gas-phase dissociative ionization e⁻ + Mo(O)MeCl → MoOCl + CH3⁺ + 2 e⁻; PBE0-D3(BJ)//ωB97X-D3(BJ) (remark: not checked against measurements); thermochemical threshold Eth(0 K) 12.76 eV
WSi2 (space group I4/mmm), (101) surface, C11b structure, 17.8 Å slab, relaxed in the 1×1 cell, cut between atomic planes 0.98 Å apart, with Si outermost on both sides; r2SCAN; E_vac − EF 5.14 eV [lab value: WSi2 (I4/mmm): work function 4.62 eV]
MgO (space group Fm-3m), interstitial H next to interstitial H, charge -1, spin 1/2, about D2h symmetry, nucleus: Mg with 2 H at 1.76 Å and 4 O at 2.03 to 2.14 Å, 1.76 Å from the atom with the most spin, mean of 2 alike; HSE06 (remark: this charge is never the stable one; the sign means little, as η is near 1); ²⁵Mg nuclear quadrupole coupling constant -5.81 MHz; η 0.94
B adsorbed on free-standing single-layer h-BN; r²SCAN+rVV10 (remark: not checked against measurements); E_f^0 referenced to α-boron 5.63 eV; neutral-state formation energy at the B-rich chemical potential limit 5.63 eV; neutral-state formation energy at the N-rich chemical potential limit 8.32 eV
reaction Ni(CH3CH(CH3)NC(CH3)NC(CH3)CH3)* → Ni* + CH3CH(CH3)NC(CH3)NC(CH3)CH3* on Ni-terminated δ-Ni2Si(100) (axes b < a < c); rev-vdW-DF2 (remark: this method missed its lab check); forward barrier Ea,fwd, referenced to the adsorbed reactant 0.27 eV
4H-SiC, Ni substituting for Si, 4H polytype, charge +1, spin 1/2, on the hexagonal site of Si, about Cs symmetry, nucleus: C with 3 Si at 1.87 to 1.88 Å and 1 Ni at 1.94 Å, 1.94 Å from the atom with the most spin; DD-PBE0 on HSE06 geometries; A_iso(¹³C) 64.3 MHz; dipolar ¹³C hyperfine coupling constant T (A∥ = a_iso + 2T) 24.8 MHz; Voronoi atomic spin population ρ 0.253 electrons
β-Si3N4, Se substituting for N, N site type: 3 × Si at mean 1.74 Å, spin polarization 0 μB at q = -1 and 1 μB at q = -2, metastable minimum used for q = -1; HISS + one-dimensional multiphonon theory with HSE06 coupling (remark: it has rearranged away from the named sites; one charge is never the lowest (negative U); from an extrapolated curve; such values missed their lab check badly, and real capture can be far faster); electron capture cross section by direct multiphonon emission at 300 K for the defect in charge state -1 1e-17 cm²
*CH3C(CH2)NH2 → *CH2C(CH2)NH2 + *H on CoSi2(111) (Si-terminated); rev-vdW-DF2; transition-state C–H bond length for the bond being broken 1.64 Å; magnitude of the imaginary frequency at the transition state in the rigid-slab approximation 979 1/cm; net charge on the adsorbate at the saddle point (Bader partitioning) -0.40 e; ZPE correction to the forward barrier -0.20 eV
HfOF2 (amorphous), reaction Hf* + 4 F* + 4 HCl(g) → Hf vacancy + HfCl4(g) + 4 HF(g) at a top Hf atom (originally bonded to 6 F), lateral cell area of 1.39 nm²; r²SCAN+rVV10 (remark: this method missed its lab check on which materials etch; one site of one small amorphous model); overall reaction energy, normalised to the number of atoms removed 3.71 eV
(101) surface of α-cristobalite SiO2 with 4.9 Q³ silanols per nm², reaction O-H* + SiH3(NSi2H6) → O-SiH2(NSi2H6)* + H2 (first ligand exchange), periodic cell with a 1.63 nm² cross section; transition-state theory on HSE06-D3(BJ)//r²SCAN+rVV10 (remark: r2SCAN+rVV10 missed its lab check on barriers); common logarithm of the reaction rate in s⁻¹ per open site under 1 Torr of reactant gas at 100 °C -11.1; common logarithm of the reaction rate in s⁻¹ per open site under 1 Torr of reactant gas at 200 °C -8.9; common logarithm of the reaction rate in s⁻¹ per open site under 1 Torr of reactant gas at 300 °C -7.4; common logarithm of the reaction rate in s⁻¹ per open site under 1 Torr of reactant gas at 400 °C -6.3; log10 of the first-order rate constant in s⁻¹ for barrier crossing from the adsorbed state at 100 °C -7.3; log10 of the first-order rate constant in s⁻¹ for barrier crossing from the adsorbed state at 200 °C -3.5
a-Al2O3 (7.2 OH/nm²), reaction C2H5S* + H* → EtSH at a full inhibitor layer of ethanethiol (bound by EtSH + OH* → C2H5S* + H2O; 4.5 per nm²), lateral cell area: 1.11 nm²; optB88-vdW//r²SCAN+rVV10 (remark: r2SCAN+rVV10 missed its lab check on layers' densities and losses; one patch of a glass that a learned potential made; the slab has a lower form); energy of reaction to the adsorbed products 0.80 eV; ΔE_rxn to the separated products 2.06 eV; desorption energy of the gaseous by-product 1.26 eV
OH-terminated a-MoO3 (4.1 OH/nm²) as a model for molybdenum native oxide, reaction Ru(chd)(CO)3 → C9H7O3Ru* + H* (by C-H scission; Ru(chd)(CO)3 = tricarbonyl(1,3-cyclohexadiene)ruthenium), lateral cell area: 1.46 nm²; HSE06-D3(BJ)//r²SCAN+rVV10 (remark: not checked against measurements; one patch of a glass that a learned potential made); energy of the adsorbed products relative to the separated reactants -0.99 eV
a-Ta2O5 (4.7 OH/nm²), tricarbonyl(trimethylenemethane)ruthenium adsorbed on a full inhibitor layer of butanethiol (bound by BuSH + OH* → C4H9S* + H2O; 3.1 per nm²), surface cell area 1.27 nm², p = 10 Pa; transition-state theory on HSE06-D3(BJ)//r²SCAN+rVV10 (remark: not checked against measurements; one patch of a glass that a learned potential made; the slab has a lower form; with estimated vibrations); log10 θeq of the intact molecule at 250 °C, neglecting reactions -7.9
gas-phase negative ion formation via e⁻ + MoOS → MoS⁻ + O; CCSD(T)//ωB97X-D3(BJ) (remark: not checked against measurements; some of this molecule's thresholds have a large triples correction); thermochemical threshold Eth(0 K) 4.90 eV
polar orthorhombic (Pca21) Hf0.5Zr0.5O2 with Se on 3.12% of the anion sites, relaxed lattice parameters and positions (zero stress), one Hf16Zr16O62Se2 SQS, no configurational averaging; r²SCAN+rVV10; average effective coordination number of Hf 6.6; mean bond distance of Hf to its bonded neighbours 2.136 Å; average effective coordination number of Zr 6.5; mean bond distance of Zr to its bonded neighbours 2.156 Å; average effective coordination number of O 3.4; mean bond distance of O to its bonded neighbours 2.142 Å
N on O's site in amorphous In-Ga-Zn oxide (In:Ga:Zn = 1:2:1), at an O site originally bonded to Ga at 1.88 Å, Zn at 2.03 Å, Zn at 2.12 Å, In at 2.32 Å, Fermi level at the conduction band minimum, against ½N2 and ½O2; HISS (remark: a learned potential made the glass; not checked against measurements, and a related check on crystals missed; one site in one model); E^f (q = +1) 6.59 eV; E^f (q = -1) 2.94 eV
the gas-phase dissociative ionization e⁻ + WHF4 → WHF3⁺ + F + 2 e⁻; CCSD(T)//ωB97X-D3(BJ) (remark: not checked against measurements); thermochemical threshold Eth(0 K) 13.54 eV
elementary step Ti(CH3C(CH2)CH3)F3* → TiF3* + CH3C(CH2)CH3* over γ-TiAl(110) with Al termination; harmonic transition-state theory on RPBE//rev-vdW-DF2; lg(k_fwd/s⁻¹) at 200 °C 1.9; lg(k_fwd/s⁻¹) at 300 °C 3.7; lg(k_fwd/s⁻¹) at 400 °C 5.0
a-InGaZnO4 (low density, 4.75 g/cc), O atom (bonded to 2 In and 1 Ga; 3.78 Å from the defect) at interstitial H (charge -1; as H on metal; nearest metals In at 1.7 Å, Zn at 2.8 Å, Ga at 3.6 Å and Ga at 3.8 Å); r2SCAN (remark: such values missed their lab check; a learned potential made the glass; usually not the lowest form at this charge); NQCC C_Q for ¹⁷O 4.56 MHz; quadrupole asymmetry parameter η 0.80
H-passivated Si(111) surface with one H per top-layer Si, ordered monolayer of the alkyne C8H6 (Si-H* + R-C≡CH → Si-CH=CHR*, R = phenyl), 3.91 molecules/nm², 2 per cell; rev-vdW-DF2 (remark: this kind of calculation missed its lab check); d_SAM (top uncoated-surface atom to top adsorbate atom, excl. H) 6.9 Å
gas-phase dissociative ionization e⁻ + As(OEt)2 → As(OEt) + OEt⁺ (rearranged) + 2 e⁻; CCSD(T)//ωB97X-D3(BJ) (remark: not checked against measurements); thermochemical threshold Eth(0 K) 9.38 eV
(001)Si/Si3N4 structure, N atom (bonded to 3 Si at 1.74 to 1.76 Å; 5.9 Å from the defect's centre; 0.8 Å into the amorphous Si3N4 from the interface) at a Si vacancy with added 2 H (charge -1; spin moment 1 μB; 4.3 Å into the Si from the interface) in a stack; PBEsol ΔSCF on HSE06 geometries (remark: atoms' shifts narrowly missed their lab check; one small model of the interface; the mean of any spin-split line); N 1s BE shift (reference: mean peak position inside the amorphous Si3N4, defect absent) -0.45 eV
gas-phase reaction ZrCl3(OSiH3) → ZrCl3 + OSiH3; ωB97M(2)//PBE0-D3(BJ) (remark: not checked against measurements); ΔH_diss(298 K) of the bond 555.6 kJ/mol
bixbyite In2O3 (space group Ia-3, cubic), C substituting for O neighboring C substituting for O, most stable geometry for each charge state; r2SCAN (remark: not checked against measurements); relaxation volume of the defect with charge +4, electron chemical potential at the VBM 23.0 Å3; relaxation volume in charge state +4 with the Fermi level at the conduction band minimum 44.6 Å3; biaxial strain coefficient of the defect formation energy ((001) plane, tensile positive), lowest value over all orientations, charge state +4, Fermi energy at the valence-band edge -249 meV/%; (dE_f/dε_∥)_max over orientations, (001) biaxial strain, tension positive, q = +4, EF = E_VBM -231 meV/%; strain derivative of the defect formation energy for uniaxial stress along [110] (tensile strain positive), charge state +4, EF at the VBM, minimum over defect orientations -103 meV/%; max. dE_f/dε over orientations (uniaxial stress ∥ [110], tensile ε > 0, q = +4, EF = E_VBM) -63 meV/%